{"compound": "orthorhombic Ti4Ru2Fe4Ir2Zn3Ga", "space_group": "Fmm2, no. 42", "method": "PBEsol", "average distance between Zn and its 8 nearest neighbours [Å]": 2.568}
{"compound": "monoclinic ordered CaAuMg0.5Zn1.5Ga", "space_group": "C2, no. 5", "method": "r2SCAN", "average distance between Zn and its 8 nearest neighbours [Å]": 2.779, "average distance between Mg and its 8 nearest neighbours [Å]": 2.819}